First-principles data

[TASK on r²SCAN geometries] BAs (F-43m) with Se on 6.25% of the As sites (2.3×10²¹ cm⁻³), periodic array of neutral dopants, at the undoped r2SCAN lattice, no spin-orbit coupling (remark: not checked against measurements): electron Fermi energy (EF − Ec) from the unperturbed host band structure at the same carrier concentration = 0.464 eV, density of states at EF with the host bands unperturbed and EF shifted to give the same electron concentration = 8.9e+21 per eV per cm³
[TASK on r²SCAN geometries] S-doped InN (P63mc, 2.78% of N sites substituted, 8.9×10²⁰ cm⁻³), periodic array of neutral dopants, at the undoped r2SCAN lattice, no spin-orbit coupling (remark: not checked against measurements): electron Fermi energy (EF − Ec) from the unperturbed host band structure at the same carrier concentration = 1.530 eV, density of states at EF with the host bands unperturbed and EF shifted to give the same electron concentration = 1.5e+21 per eV per cm³
[TASK on r²SCAN geometries] α-Ga2O3 (R-3c) doped with Hf on 1.56% of the Ga sites (6.5×10²⁰ cm⁻³), periodic array of neutral dopants, at the undoped r2SCAN lattice, no spin-orbit coupling (remark: not checked against measurements): EF − E_CBM = 0.812 eV
[TASK on r²SCAN geometries] cubic BN (F-43m) doped with Sn on 6.25% of the B sites (5.3×10²¹ cm⁻³), periodic array of neutral dopants, at the undoped r2SCAN lattice, no spin-orbit coupling (remark: not checked against measurements): electron Fermi energy (EF − Ec) from the unperturbed host band structure at the same carrier concentration = 1.193 eV, density of states at EF with the host bands unperturbed and EF shifted to give the same electron concentration = 7.5e+21 per eV per cm³
[r2SCAN] GaSb (F-43m) with Se on 3.12% of the Sb sites (5.5×10²⁰ cm⁻³), periodic array of neutral dopants, at the undoped r2SCAN+rVV10 lattice, no spin-orbit coupling (remark: not checked against measurements): electron Fermi energy (EF − Ec) from the unperturbed host band structure at the same carrier concentration = 0.544 eV, density of states at EF with the host bands unperturbed and EF shifted to give the same electron concentration = 3e+21 per eV per cm³
[r2SCAN] C-doped BP (F-43m, 3.12% of B sites substituted, 1.3×10²¹ cm⁻³), periodic array of neutral dopants, at the undoped r2SCAN lattice, no spin-orbit coupling (remark: not checked against measurements): electron Fermi energy (EF − Ec) from the unperturbed host band structure at the same carrier concentration = 0.304 eV, density of states at EF with the host bands unperturbed and EF shifted to give the same electron concentration = 6.9e+21 per eV per cm³
[LAK on r²SCAN geometries] InGaZnO4:Ti (R3m) at a doping concentration of 4.9×10²⁰ cm⁻³ (4% of Zn replaced), crystal with Ga and Zn in separate layers, periodic array of neutral dopants, at the undoped r2SCAN lattice, no spin-orbit coupling (remark: not checked against measurements): electron Fermi energy (EF − Ec) from the unperturbed host band structure at the same carrier concentration = 1.107 eV, density of states at EF with the host bands unperturbed and EF shifted to give the same electron concentration = 1.7e+21 per eV per cm³
[TASK on r²SCAN geometries] cubic BN (F-43m) with Si on 6.25% of the B sites (5.3×10²¹ cm⁻³), periodic array of neutral dopants, at the undoped r2SCAN lattice, no spin-orbit coupling (remark: not checked against measurements): electron Fermi energy (EF − Ec) from the unperturbed host band structure at the same carrier concentration = 1.193 eV, density of states at EF with the host bands unperturbed and EF shifted to give the same electron concentration = 7.5e+21 per eV per cm³
[HSE06 on r²SCAN geometries] MgZnO2 (Pmc21) with Nb on 6.25% of the Mg sites (1.3×10²¹ cm⁻³), ordered alloy, periodic array of neutral dopants, at the undoped r2SCAN lattice, no spin-orbit coupling (remark: not checked against measurements): electron Fermi energy (EF − Ec) from the unperturbed host band structure at the same carrier concentration = 1.103 eV, density of states at EF with the host bands unperturbed and EF shifted to give the same electron concentration = 2.2e+21 per eV per cm³
[LAK on r²SCAN geometries] Se-doped BAs (F-43m, 3.12% of As sites substituted, 1.1×10²¹ cm⁻³), periodic array of neutral dopants, at the undoped r2SCAN lattice, no spin-orbit coupling (remark: not checked against measurements): electron Fermi energy (EF − Ec) from the unperturbed host band structure at the same carrier concentration = 0.292 eV, density of states at EF with the host bands unperturbed and EF shifted to give the same electron concentration = 6.6e+21 per eV per cm³
[r2SCAN] Se-doped GaAlAs2 (P-4m2, 1.56% of As sites substituted, 3.4×10²⁰ cm⁻³), ordered alloy, periodic array of neutral dopants, at the undoped r2SCAN lattice, no spin-orbit coupling (remark: not checked against measurements; the sampled k-points may miss some valleys): EF relative to the CB edge (undoped host, equal number of excess electrons, jellium countercharge) = 0.355 eV
[r2SCAN] heavily iodine-doped In2O3 (Ia-3) with 4.17% oxygen-site substitution (1.9×10²¹ cm⁻³), periodic array of neutral dopants, at the undoped r2SCAN lattice, no spin-orbit coupling (remark: not checked against measurements): electron Fermi energy (EF − Ec) from the unperturbed host band structure at the same carrier concentration = 1.691 eV, density of states at EF with the host bands unperturbed and EF shifted to give the same electron concentration = 2.4e+21 per eV per cm³
[r2SCAN] cubic BN (F-43m) with Ge on 1.56% of the B sites (1.3×10²¹ cm⁻³), periodic array of neutral dopants, at the undoped r2SCAN lattice, no spin-orbit coupling (remark: not checked against measurements): EF − E_CBM = 0.473 eV
[LAK on r²SCAN geometries] Zn2SnO4 (P4122) with Al/(Al+Zn) = 3.12% (7.7×10²⁰ cm⁻³), periodic array of neutral dopants, site beside 6 O, at the undoped r2SCAN lattice, no spin-orbit coupling (remark: not checked against measurements): electron Fermi energy (EF − Ec) from the unperturbed host band structure at the same carrier concentration = 0.945 eV, density of states at EF with the host bands unperturbed and EF shifted to give the same electron concentration = 1.5e+21 per eV per cm³
[TASK on r²SCAN geometries] GaP (space group F-43m) doped with 7.7×10²⁰ cm⁻³ Te occupying 3.12% of the P sublattice, periodic array of neutral dopants, at the undoped r2SCAN lattice, no spin-orbit coupling (remark: not checked against measurements; the sampled k-points may miss some valleys): EF − E_CBM = 0.231 eV
[r2SCAN] As-doped Si3Ge (P-4m2, 0.521% of Si sites substituted, 1.9×10²⁰ cm⁻³), ordered alloy, periodic array of neutral dopants, site beside 2 Si and 2 Ge, at the undoped r2SCAN lattice, site symmetry mm2, no spin-orbit coupling (remark: not checked against measurements; another form is close in energy, and other methods may prefer it): electron Fermi energy (EF − Ec) from the unperturbed host band structure at the same carrier concentration = 0.226 eV, density of states at EF with the host bands unperturbed and EF shifted to give the same electron concentration = 2.1e+21 per eV per cm³
[r2SCAN] Zn2SnO4 (P4122) doped with 3.1×10^21 cm^-3 W on Zn sites (12.5% substitution), periodic array of neutral dopants, site beside 6 O, at the undoped r2SCAN lattice, site symmetry 2, no spin-orbit coupling (remark: not checked against measurements): EF relative to the CB edge (undoped host, equal number of excess electrons, jellium countercharge) = 1.935 eV
[TASK on r²SCAN geometries] Zn2SnO4 (P4122) doped with 3.1×10^21 cm^-3 Al on Zn sites (12.5% substitution), periodic array of neutral dopants, site beside 6 O, at the undoped r2SCAN lattice, no spin-orbit coupling (remark: not checked against measurements): electron Fermi energy (EF − Ec) from the unperturbed host band structure at the same carrier concentration = 1.801 eV, density of states at EF with the host bands unperturbed and EF shifted to give the same electron concentration = 3.8e+21 per eV per cm³
[TASK on r²SCAN+rVV10 geometries] rhenium-doped 2H-MoSe2 (P63/mmc) at a doping level of 6.7×10²⁰ atoms/cm³ (4.17% Mo-site substitution), bulk layered crystal, periodic array of neutral dopants, at the undoped r2SCAN+rVV10 lattice, no spin-orbit coupling (remark: not checked against measurements): electron Fermi energy (EF − Ec) from the unperturbed host band structure at the same carrier concentration = 0.081 eV, density of states at EF with the host bands unperturbed and EF shifted to give the same electron concentration = 1.4e+22 per eV per cm³
[LAK on r²SCAN geometries] BAs (space group F-43m) doped with 5.7×10²⁰ cm⁻³ S occupying 1.56% of the As sublattice, periodic array of neutral dopants, at the undoped r2SCAN lattice, no spin-orbit coupling (remark: not checked against measurements): EF − E_CBM = 0.171 eV
[TASK on r²SCAN geometries] MgZnO2:Cl (space group Pmc2₁) with Cl substituting 3.12% of O, [Cl_O] = 1.3×10²¹ cm⁻³, ordered alloy, periodic array of neutral dopants, site beside 2 Mg and 2 Zn, at the undoped r2SCAN lattice, site symmetry m, no spin-orbit coupling (remark: not checked against measurements; another form is close in energy, and other methods may prefer it): electron Fermi energy (EF − Ec) from the unperturbed host band structure at the same carrier concentration = 1.021 eV, density of states at EF with the host bands unperturbed and EF shifted to give the same electron concentration = 2.3e+21 per eV per cm³
[LAK on r²SCAN geometries] O-doped AlN (P63mc, 1.39% of N sites substituted, 6.7×10²⁰ cm⁻³), periodic array of neutral dopants, at the undoped r2SCAN lattice, no spin-orbit coupling (remark: not checked against measurements): electron Fermi energy (EF − Ec) from the unperturbed host band structure at the same carrier concentration = 0.723 eV, density of states at EF with the host bands unperturbed and EF shifted to give the same electron concentration = 2.2e+21 per eV per cm³
[r2SCAN] Se-doped BP (F-43m, 6.25% of P sites substituted, 2.7×10²¹ cm⁻³), periodic array of neutral dopants, at the undoped r2SCAN lattice, no spin-orbit coupling (remark: not checked against measurements): EF − E_CBM = 0.449 eV